Computed values

crystal  case  functional  remark  smallest bonded Zr–O distance [angstrom]  longest Zr-O bond distance [angstrom]  distance from surface Zr to the bonded O atom of the adsorbate [angstrom]
bare monoclinic ZrO2(-111)  surface Zr atom (bonded to 6 O, and to O of the adsorbate; 1.3 Å below the adsorbate-free surface's top heavy atom) beside intact adsorbed H2O, coverage 0.75 per nm²  r2SCAN+rVV10  at best metastable, as a reacted form is lower  2.10  2.21  2.26